Calculated properties

Q: What does DFT (r2SCAN) give for RbCuH2F8 [C2/m]?
A: The m*_DOS (electrons) is 8.4 m_0, the N_C (300 K) is 6.1e+20 per cm³, the E_CB2 − E_CB1 is 0.10 eV, the hole effective mass m_h* is 7.4 m_0, the density of states effective mass of holes is 11 m_0 and the effective density of states in the valence band at 300 K is 8.8e+20 per cm³.

Task: estimate the DFT (r2SCAN) result for KNa₄F₅ [C2/m].
Answer: m*_DOS (electrons) 0.57 m_0, N_C (300 K) 1.1e+19 per cm³, E_CB2 − E_CB1 2.65 eV, hole effective mass m_h* 10 m_0, density of states effective mass of holes 13 m_0 and effective density of states in the valence band at 300 K 1.2e+21 per cm³

Task: estimate the DFT (r2SCAN) result for double perovskite Sr₂YOsO₆.
Answer: m*_DOS (electrons) 1.9 m_0, N_C (300 K) 6.5e+19 per cm³, energy separation to the next conduction band of the same spin 0.41 eV, hole effective mass m_h* 2.9 m_0, density of states effective mass of holes 4.2 m_0 and effective density of states in the valence band at 300 K 2.2e+20 per cm³

Task: estimate the r2SCAN+rVV10 result for KLaMnTe₃ [Cmcm].
Answer: m*_DOS (electrons) 4.2 m_0, N_C (300 K) 2.2e+20 per cm³, energy separation to the next conduction band of the same spin 0.00 eV, hole effective mass m_h* 1.8 m_0, density of states effective mass of holes 3.2 m_0 and effective density of states in the valence band at 300 K 1.4e+20 per cm³

Task: estimate the r2SCAN+rVV10 result for AgCm₂Cl₈ [C2/m].
Answer: m*_DOS (electrons) 4.4 m_0, N_C (300 K) 2.3e+20 per cm³, energy separation to the next conduction band of the same spin 4.45 eV, energy of the opposite-spin conduction band minimum above the CBM 2.79 eV, hole effective mass m_h* 5.9 m_0 and density of states effective mass of holes 5.0 m_0

Task: estimate the r2SCAN+rVV10 result for KCl₂ [C2/m].
Answer: m*_DOS (electrons) 5.1 m_0, N_C (300 K) 2.9e+20 per cm³, E_CB2 − E_CB1 2.74 eV, hole effective mass m_h* 1.3 m_0, density of states effective mass of holes 4.3 m_0 and effective density of states in the valence band at 300 K 2.2e+20 per cm³

Q: What does DFT (r2SCAN) give for CaAgP [Pnma]?
A: The m*_DOS (electrons) is 0.37 m_0, the N_C (300 K) is 5.6e+18 per cm³, the E_CB2 − E_CB1 is 0.23 eV, the hole effective mass m_h* is 0.23 m_0, the density of states effective mass of holes is 0.31 m_0 and the effective density of states in the valence band at 300 K is 4.3e+18 per cm³.

Q: What does DFT (r2SCAN) give for Na₂Y₂HfS₆ [C2/m]?
A: The m*_DOS (electrons) is 1.3 m_0, the N_C (300 K) is 3.9e+19 per cm³, the E_CB2 − E_CB1 is 0.33 eV, the hole effective mass m_h* is 0.84 m_0, the density of states effective mass of holes is 1.7 m_0 and the effective density of states in the valence band at 300 K is 5.5e+19 per cm³.

Task: estimate the r2SCAN+U result for Sr₆ScCr(BO₃)₆ [R3̄].
Answer: m*_DOS (electrons) 6.1 m_0, N_C (300 K) 3.8e+20 per cm³, energy separation to the next conduction band of the same spin 0.00 eV, energy of the opposite-spin conduction band minimum above the CBM 0.62 eV, hole effective mass m_h* 24 m_0 and density of states effective mass of holes 14 m_0

Task: estimate the r2SCAN+U result for AgMnScCl₆ [P3̄1c].
Answer: m*_DOS (electrons) 4.0 m_0, N_C (300 K) 2e+20 per cm³, energy separation to the next conduction band of the same spin 0.06 eV, hole effective mass m_h* 2.7 m_0, density of states effective mass of holes 3.2 m_0 and effective density of states in the valence band at 300 K 1.4e+20 per cm³

Task: estimate the r2SCAN+rVV10 result for K₂C₆O₄Br₂·2H₂O [P2₁/c].
Answer: m*_DOS (electrons) 16 m_0, N_C (300 K) 1.5e+21 per cm³, E_CB2 − E_CB1 0.00 eV, hole effective mass m_h* 3.5 m_0, density of states effective mass of holes 9.5 m_0 and effective density of states in the valence band at 300 K 7.4e+20 per cm³

Task: estimate the DFT (r2SCAN) result for CaGa₂Sb₂O₇ [R32].
Answer: m*_DOS (electrons) 3.6 m_0, N_C (300 K) 1.7e+20 per cm³, E_CB2 − E_CB1 1.19 eV, hole effective mass m_h* 2.6 m_0, density of states effective mass of holes 3.7 m_0 and effective density of states in the valence band at 300 K 1.8e+20 per cm³

Task: estimate the r2SCAN+rVV10 result for C₇H₇Cl₂CuNO [P1̄].
Answer: m*_DOS (electrons) 14 m_0, N_C (300 K) 1.3e+21 per cm³, energy separation to the next conduction band of the same spin 0.00 eV, energy of the opposite-spin conduction band minimum above the CBM 0.36 eV, hole effective mass m_h* 19 m_0 and density of states effective mass of holes 10 m_0

Task: estimate the DFT (r2SCAN) result for CaAsO₂Cl [P2₁/m].
Answer: m*_DOS (electrons) 2.3 m_0, N_C (300 K) 8.8e+19 per cm³, E_CB2 − E_CB1 0.66 eV, hole effective mass m_h* 1.7 m_0, density of states effective mass of holes 2.7 m_0 and effective density of states in the valence band at 300 K 1.1e+20 per cm³

Q: What does DFT (r2SCAN) give for CaZnP14 [Pnma]?
A: The m*_DOS (electrons) is 3.8 m_0, the N_C (300 K) is 1.8e+20 per cm³, the E_CB2 − E_CB1 is 0.00 eV, the hole effective mass m_h* is 2.2 m_0, the density of states effective mass of holes is 1.8 m_0 and the effective density of states in the valence band at 300 K is 5.9e+19 per cm³.

Q: What does DFT (r2SCAN) give for CaYCuS3 [Pnma]?
A: The m*_DOS (electrons) is 1.5 m_0, the N_C (300 K) is 4.4e+19 per cm³, the E_CB2 − E_CB1 is 0.14 eV, the hole effective mass m_h* is 1.2 m_0, the density of states effective mass of holes is 1.1 m_0 and the effective density of states in the valence band at 300 K is 3e+19 per cm³.